First-principles data

monoclinic Ge2SiS4 (space group No. 14) by r2SCAN+rVV10 -> elastic shear modulus 11.2 GPa, elastic modulus 27.7 GPa, Poisson ratio (ν) 0.24, theoretical density 3.07 g/cm^3, bulk modulus B 16.7 GPa, universal anisotropy index A^U 1.3
perovskite cupric selenite by r²SCAN -> elastic shear modulus 39.6 GPa, elastic modulus 96.3 GPa, Poisson ratio (ν) 0.21, theoretical density 5.37 g/cm^3, bulk modulus B 52.2 GPa, universal anisotropy index A^U 0.89
monoclinic IrNi4V (space group No. 12) by r²SCAN -> elastic shear modulus 106 GPa, elastic modulus 277 GPa, Poisson ratio (ν) 0.31, theoretical density 11.6 g/cm^3, bulk modulus B 246 GPa, universal anisotropy index A^U 1.2
Ca2In8Bi (space group P4/mmm) by r²SCAN -> elastic shear modulus 14.4 GPa, elastic modulus 38.5 GPa, Poisson ratio (ν) 0.34, theoretical density 6.59 g/cm^3, bulk modulus B 39.3 GPa, universal anisotropy index A^U 0.31
monoclinic AlAu6Y (space group No. 12) by r²SCAN -> elastic shear modulus 22.6 GPa, elastic modulus 64.0 GPa, Poisson ratio (ν) 0.41, theoretical density 14.7 g/cm^3, bulk modulus B 123 GPa, universal anisotropy index A^U 2.5
tetragonal SnAl2Ru3 (space group No. 123) by r²SCAN -> elastic shear modulus 111 GPa, elastic modulus 285 GPa, Poisson ratio (ν) 0.28, theoretical density 9.22 g/cm^3, bulk modulus B 215 GPa, universal anisotropy index A^U 0.04
monoclinic Co3MnP4 (space group No. 6) by r²SCAN -> elastic shear modulus 135 GPa, elastic modulus 328 GPa, Poisson ratio (ν) 0.22, theoretical density 6.51 g/cm^3, bulk modulus B 192 GPa, universal anisotropy index A^U 0.10
tetragonal MgCaSb (space group No. 139) by r2SCAN+rVV10 -> elastic shear modulus 33.5 GPa, elastic modulus 81.5 GPa, Poisson ratio (ν) 0.22, theoretical density 3.90 g/cm^3, bulk modulus B 47.7 GPa, universal anisotropy index A^U 0.36
orthorhombic RuTi2 (space group No. 63) by r²SCAN -> elastic shear modulus 90.7 GPa, elastic modulus 232 GPa, Poisson ratio (ν) 0.28, theoretical density 7.17 g/cm^3, bulk modulus B 175 GPa, universal anisotropy index A^U 0.16
cubic Zn3CdSe4 (space group No. 215) by r²SCAN -> elastic shear modulus 24.8 GPa, elastic modulus 65.5 GPa, Poisson ratio (ν) 0.32, theoretical density 5.36 g/cm^3, bulk modulus B 61.2 GPa, universal anisotropy index A^U 0.80
rhombohedral HgMgO2 (space group No. 166) by r²SCAN -> elastic shear modulus 29.5 GPa, elastic modulus 81.0 GPa, Poisson ratio (ν) 0.37, theoretical density 8.00 g/cm^3, bulk modulus B 96.6 GPa, universal anisotropy index A^U 25
monoclinic Pt6Pd2Rh (space group No. 12) by r²SCAN -> elastic shear modulus 74.7 GPa, elastic modulus 203 GPa, Poisson ratio (ν) 0.36, theoretical density 18.1 g/cm^3, bulk modulus B 237 GPa, universal anisotropy index A^U 0.78
orthorhombic In5NbSc6 (space group No. 65) by r²SCAN -> elastic shear modulus 36.6 GPa, elastic modulus 95.2 GPa, Poisson ratio (ν) 0.30, theoretical density 5.90 g/cm^3, bulk modulus B 79.1 GPa, universal anisotropy index A^U 2.9
YTa6Sn6 (space group P6/mmm) by r²SCAN -> elastic shear modulus 89.4 GPa, elastic modulus 221 GPa, Poisson ratio (ν) 0.23, theoretical density 11.4 g/cm^3, bulk modulus B 138 GPa, universal anisotropy index A^U 0.06
trigonal MnMgTeO6 (space group No. 163) by r2SCAN+U -> elastic shear modulus 78.2 GPa, elastic modulus 197 GPa, Poisson ratio (ν) 0.26, theoretical density 5.19 g/cm^3, bulk modulus B 126 GPa, universal anisotropy index A^U 0.65
V2RhIr5 (space group Amm2) by r²SCAN -> elastic shear modulus 191 GPa, elastic modulus 483 GPa, Poisson ratio (ν) 0.26, theoretical density 17.6 g/cm^3, bulk modulus B 338 GPa, universal anisotropy index A^U 0.15
Zr2InGa (space group P4/mmm) by r²SCAN -> elastic shear modulus 55.0 GPa, elastic modulus 141 GPa, Poisson ratio (ν) 0.28, theoretical density 7.51 g/cm^3, bulk modulus B 106 GPa, universal anisotropy index A^U 0.99
orthorhombic Zn3Pd5 (space group No. 65) by r²SCAN -> elastic shear modulus 48.8 GPa, elastic modulus 133 GPa, Poisson ratio (ν) 0.36, theoretical density 10.6 g/cm^3, bulk modulus B 163 GPa, universal anisotropy index A^U 2.7
tetragonal Mg2ScCSb (space group No. 123) by r²SCAN -> elastic shear modulus 73.5 GPa, elastic modulus 173 GPa, Poisson ratio (ν) 0.18, theoretical density 4.26 g/cm^3, bulk modulus B 88.5 GPa, universal anisotropy index A^U 0.04
rhombohedral Al2Zn7Sr3 (space group No. 166) by r²SCAN -> elastic shear modulus 25.5 GPa, elastic modulus 65.8 GPa, Poisson ratio (ν) 0.29, theoretical density 5.23 g/cm^3, bulk modulus B 51.7 GPa, universal anisotropy index A^U 0.24
monoclinic Ni2Se3O8 (space group No. 15) by r2SCAN+U -> elastic shear modulus 31.5 GPa, elastic modulus 77.8 GPa, Poisson ratio (ν) 0.24, theoretical density 4.41 g/cm^3, bulk modulus B 48.6 GPa, universal anisotropy index A^U 0.64
rock-salt BaO (space group Fm-3m) by r²SCAN -> elastic shear modulus 37.3 GPa, elastic modulus 96.1 GPa, Poisson ratio (ν) 0.29, theoretical density 5.98 g/cm^3, bulk modulus B 75.9 GPa, universal anisotropy index A^U 0.04; vs observed: shear modulus 36.7 GPa (rock salt, 280 K, adiabatic, Hill average of single-crystal constants, ultrasonic pulse), Poisson's ratio 0.256 (rock salt, single crystal, 298 K, Hill average from single-crystal constants, ultrasonic pulse), density 5.992 g/cm³ (cubic, single crystal, 298 K), bulk modulus 72 GPa (adiabatic)
orthorhombic Ag6Ba5 (space group No. 65) by r²SCAN -> elastic shear modulus 11.7 GPa, elastic modulus 30.1 GPa, Poisson ratio (ν) 0.29, theoretical density 5.78 g/cm^3, bulk modulus B 23.8 GPa, universal anisotropy index A^U 0.29
orthorhombic Au3Sr2 (space group No. 71) by r²SCAN -> elastic shear modulus 19.7 GPa, elastic modulus 52.8 GPa, Poisson ratio (ν) 0.34, theoretical density 9.73 g/cm^3, bulk modulus B 55.2 GPa, universal anisotropy index A^U 0.23